Mg at the Σ7 (0001) twist GB in hcp Ru, one solute atom per 1.33 nm² | RPBE (remark: the same calculation in r2SCAN missed its lab check) | E$_{seg}$,min (from a bulk Ru substitutional site, negative if bound): -0.70 eV